Task: estimate the rev-vdW-DF2 result for the (11-20) surface of TiZnGa (P-6m2) (4.2 Å film).
Answer: WF 4.68 eV

Q: What does r2SCAN meta-GGA give for a neutral Si monovacancy in Pt2HfSi2 (I4/mmm) (25-atom cell)?
A: The mean radial displacement of the defect's first coordination shell (positive outward) is -0.221 Å and the greatest distance moved by any host atom is 0.394 Å.

Task: estimate the GGA-PBEsol result for NbSiSb (P4/nmm).
Answer: min. optical phonon freq. at Γ (imag. as negative) 110.9 1/cm

Task: estimate the r²SCAN+SOC result for Ga incorporated on the Si sublattice in Sr5Ge2Si (I4/mcm) (1 in 4) (remark: doubtful: it includes the strain energy of another functional's geometry).
Answer: ΔE_sub 0.39 eV

Q: What does GGA-PBEsol give for a neutral Ru antisite on the Na site in RuSr2NaO6 (P2_1/c) (40-atom cell, from the pure elements)?
A: The ΔE_f is -0.14 eV.

Q: What does PBEsol+SOC give for the (11-20) Ga2Gd surface (P6/mmm) (4.2 Å film)?
A: The surface energy γ is 1.36 J m⁻².

Q: What does HSE06 hybrid DFT give for a thin (111)-oriented layer of In3Yb (about 8 Å thick, with Sn for the outermost In) (remark: doubtful)?
A: The electronic density of states near the Fermi level (within about 0.2 eV) is 0.129 states/eV per atom.

Task: estimate the r2SCAN meta-GGA result for Heusler Ni2LiGe (Fm-3m).
Answer: lattice parameter along the a axis 5.616 Å